formula & symmetry & functional & result \\
\hline
GeSi$_{3}$O$_{8}$ & #154 & r2SCAN & Frohlich mass (hole) 14 m₀; electron Fröhlich mass 0.56 m₀ \\
Ag$_{2}$InGaTe$_{2}$Se$_{2}$ & #5 & r2SCAN+rVV10 and r2SCAN & max. thickness-shear k² 2.8 %; largest thin-film piezoelectric coefficient e$_{31}$,f 0.26 C/m²; largest energy harvesting figure of merit e$_{31}$,f²/ε 0.6 GPa \\